Simulation summary

- HfNiAl [No. 189], ε = -3.6% along [1-100], all other strain components zero: DFT-r2SCAN nearest-neighbor distance averaged over all atoms 2.502 angstrom, min. Hf–1NN distance 2.629 angstrom, distance from hafnium to the furthest atom in its first coordination sphere 2.966 angstrom
- Ag6GeSO8 [No. 141], [100]–[001] shear strain: +4.5%: DFT-r2SCAN nearest-neighbor distance averaged over all atoms 1.858 angstrom, min. S–1NN distance 1.480 angstrom, distance from sulfur to the furthest atom in its first coordination sphere 1.484 angstrom
- ScHfCoNi [No. 216], [001]–[110] shear strain: +1.12%: DFT-r2SCAN nearest-neighbor distance averaged over all atoms 2.699 angstrom, min. Sc–1NN distance 2.699 angstrom, distance from scandium to the furthest atom in its first coordination sphere 2.728 angstrom
- YPdGeSi [No. 63], in the YNiGeSi lattice: DFT-r2SCAN nearest-neighbor distance averaged over all atoms 2.520 angstrom, mean distance d_avg of the 5 nearest atoms from the Pd site 2.346 angstrom